First-principles data

r2SCAN+rVV10 predicts that K on Mo's site in 2H-MoSe2 (P63/mmc) (remark: this charge state isn't settled) has a nearest-neighbour K–Se distance, charge state -3 of 2.79 angstrom and a potassium displacement from the lattice site in the -3 charge state of 0.04 angstrom.